We ran PBEsol on SnNb4Ge5 (space group R3m) and found that its average DOS within approximately ±0.2 eV of the Fermi level is 0.821 states/eV per atom. As measured, NiPtF6 (R-3) has a saturation moment per atom of 0.136 μB (LiSbF6 type, 4.2 K, magnetization vs 1/H). We ran PBEsol on nickel platinum fluoride (NiPtF6) (space group R-3) and found that its net spin moment is 0.25 μ_B/atom. We ran HSE06 on vanadium palladium selenide (VPd3Se4) (space group P-43m) and found that its atomic volume is 25.5 Å3/atom. We ran PBEsol on the Pt-Au-Cu compound PtAu2Cu9 (space group P-3m1) and found that its lowest zone-centre optic mode frequency (negative when imaginary) is 72.53 cm⁻¹. When Cd3S2Se4Zn3 (space group P3m1) (+1.6% uniaxial strain along [1-100]) is calculated with PET-OMat-S (machine-learned potential), the atomic volume is 25.6 Å3/atom. We ran PBEsol on MgZnSe2 (space group R3m) and found that its bulk modulus is 55 GPa. We ran HSE06 on indium tungsten nitride (InWN3) (space group R3c) and found that its theoretical E_g is 2.46 eV. We ran r²SCAN on BCuGaKO4 (space group I-4) (remark: doubtful) and found that its orientationally averaged effective hole mass (harmonic average) is 8.304 m0. We ran PBEsol on Zr5MoN6 (space group P-3m1) and found that its elastic constant C33 is 429.5 GPa, its elastic constant C44 is 201.2 GPa, its Poisson's ratio (Voigt–Reuss–Hill average) is 0.282, its isotropic aggregate V_P is 7.834 km/s, its S-wave velocity of the polycrystalline material is 4.320 km/s and its elastic Debye temperature θ_D is 636.0 K. When YAg2Zn2 (space group I4/mmm) is calculated with r2SCAN-L, the theoretical E_g is 0.00 eV. We ran PBEsol on CaKO4RbSn (space group P2/m) (-1.5% biaxial strain in the (001) plane) and found that its static dielectric constant is 11.0. We ran HSE06 on RbAg2YCl6 (space group R-3) (on the lattice of KAg2YCl6) and found that its theoretical lowest direct bandgap is 4.774 eV.